Simulation summary

When orthorhombic Zn6CuTi (space group Amm2) is calculated with r2SCAN meta-GGA, the nearest neighbours (Zn–Zn) is 2.56 Å, the nearest neighbours (Cu–Zn) is 2.62 Å and the nearest neighbours (Ti–Zn) is 2.64 Å.
We ran r2SCAN meta-GGA on rhombohedral AcBe2CsF8 (space group R-3) and found that its nearest neighbours (Be–F) is 1.48 Å, its nearest neighbours (Ac–F) is 2.45 Å and its nearest neighbours (Cs–F) is 3.09 Å.
We ran r2SCAN+rVV10 on triclinic C12H20MgN2 (space group P-1) and found that its nearest neighbours (H–C) is 1.08 Å, its nearest neighbours (N–C) is 1.30 Å, its nearest neighbours (C–C) is 1.39 Å and its nearest neighbours (N–Mg) is 2.11 Å.
We ran r2SCAN meta-GGA on rhombohedral ordered Rb0.5K0.5F (space group R-3m) and found that its nearest neighbours (K–F) is 2.69 Å and its nearest neighbours (Rb–F) is 2.79 Å.
When hexagonal potassium octafluorotantalate (space group P63mc) is calculated with r2SCAN meta-GGA, the nearest neighbours (Ta–F) is 1.95 Å and the nearest neighbours (K–F) is 2.63 Å.
When triclinic C10H24ClGaN2O2 (space group P-1) is calculated with r2SCAN+rVV10, the nearest neighbours (H–C) is 1.09 Å, the nearest neighbours (C–O) is 1.41 Å, the nearest neighbours (N–C) is 1.47 Å, the nearest neighbours (Ga–O) is 1.85 Å and the nearest neighbours (Ga–Cl) is 2.22 Å.
We ran r2SCAN meta-GGA on tetragonal Pd14TaSc (space group P4/mmm) and found that its nearest neighbours (Ta–Pd) is 2.74 Å, its nearest neighbours (Pd–Pd) is 2.75 Å and its nearest neighbours (Sc–Pd) is 2.77 Å.
When Ag3Au4Ge (space group I4/mmm) is calculated with r2SCAN meta-GGA, the nearest neighbours (Ag–Au) is 2.88 Å and the nearest neighbours (Au–Ge) is 2.88 Å.